Simulation summary

compound; system; theory; remark; core-level Cl 2p3/2 binding energy (from the vacuum level of the adsorbate-free surface, calibrated to one measured line) [eV]
clean (001)-oriented monoclinic HfO2 surface; "Cl atom (in ClF; bonded to F, and to O of the surface) of reacted ClF3 (split into ClF (on O) and 2 × F (on Hf)), coverage 0.95 per nm²"; HSE06 ΔSCF on r2SCAN+rVV10 geometries; "its lab check passed, but had no case like this; the surface is metastable, as it has a lower form; other products may be lower; less sure, as electrons probably drifted into a level that the hole pulls down"; 209.80
(101) surface of α-cristobalite SiO2 bearing 2.4 trimethylsiloxy and 2.4 OH groups per square nanometer; "Cl atom (bonded to Ga; one of 3 alike) of intact adsorbed GaCl3, coverage 0.61 per nm²"; PBEsol ΔSCF on r2SCAN+rVV10 geometries; "its lab check passed, but had no case like this; one of several forms of this termination"; 204.22